WC predicts that FePtNi [P3m1] (-1% biaxial strain in the (0001) plane) has a theoretical band gap of 0.0 eV.